Simulation summary

Crystal & Method & Separation between the metal and substrate slabs [Å] \\
\hline
Sr$_{2}$TiO$_{4}$(001)–NiAl(110) interface & r2SCAN+rVV10 & 2.51 \\
Cu(111) on ZnTiO3(10−14) (ilmenite structure) & r2SCAN+rVV10 & 1.48 \\
tetragonal zirconia-structured ZrO$_{2}$(101)–Zn(0001) interface & r2SCAN+rVV10 & 2.33 \\
BaF$_{2}$(111)–Cr(110) interface & r2SCAN+rVV10 & 1.88 \\